Simulation summary

1. Zn2VO4(OH) (Pnma): r2SCAN meta-GGA electron effective mass m* 5.40 m_e
2. orthorhombic SnScTlS3 (Cmcm): r2SCAN+rVV10 electron effective mass m* 0.73 m_e
3. In2CrZr2S6 (C2/m): r2SCAN meta-GGA electron effective mass m* 1.20 m_e
4. MnPO4 (C2/c): r2SCAN+U electron effective mass m* 2.60 m_e